Simulation summary

Calculations on imidazole adsorbed on amorphous HfO2 with 6.7 OH per nm² (coverage 0.84 per nm², intact) with RPBE-D3//r2SCAN+rVV10 (remark: not checked against measurements; one small patch, and a learned potential made the glass) yield an adsorption energy (negative if bound) of -1.36 eV.
Calculations on N2 adsorbed on β-Si3N4(0001) with 6.0 NH2 and 6.0 NH per nm² (coverage 0.67 per nm², intact) with rev-vdW-DF2//r2SCAN+rVV10 (remark: not checked against measurements) yield an adsorption energy (negative if bound) of -0.11 eV.
Calculations on WOCl4 on am-Al2O3 with a surface OH concentration of 7.2×10¹⁴ cm⁻² (coverage 0.90 per nm², intact) with HSE06-D3//r2SCAN+rVV10 (remark: not checked against measurements; one small patch, and a learned potential made the glass; the surface is metastable, as it has a lower form; a bond of the surface opens) yield an adsorption energy (negative if bound) of -1.89 eV.
Calculations on TiCl4 on clean tetragonal SrTiO3(001) with an outermost TiO2 layer (coverage 0.83 per nm², intact) with RPBE-D3//r2SCAN+rVV10 (remark: not checked against measurements; partly dissociated, with a bond stretched by over 18%; the real surface's reconstruction is left out; at best metastable, as a reacted form is lower in r2SCAN+rVV10; a bond of the surface opens) yield an adsorption energy (negative if bound) of -2.73 eV.
With HSE06-D3//r2SCAN+rVV10, we obtain for MoOCl4 adsorbed on α-cristobalite SiO2(101) with 2.4 OSiMe3 and 2.4 OH per nm² (coverage 0.61 per nm², intact) (remark: not checked against measurements; one of several forms of this termination) an adsorption energy (negative if bound) of -0.68 eV.
Calculations on C2H6 on Ni-terminated delta-Ni2Si(100) (axes b < a < c) with optB88-vdW//rev-vdW-DF2 (remark: the same calculation in rev-vdW-DF2 missed its lab check) yield an adsorption energy (negative if bound) of -0.40 eV and a formation energy (against CH4(g) and H2(g)) of 0.31 eV.
Calculations on N2H4 on Si(111) terminated by one CH3 group per surface Si atom (coverage 0.87 per nm², intact) with HSE06-D3//r2SCAN+rVV10 (remark: not checked against measurements) yield an adsorption energy (negative if bound) of -0.20 eV.
With RPBE//rev-vdW-DF2, we obtain for Ru(10-11) with adsorbed RuO3 (remark: the same calculation in rev-vdW-DF2 missed its lab check) an adsorption energy (negative if bound) of -3.97 eV and a formation energy (against Ru(s), H2O(g) and H2(g)) of 1.55 eV.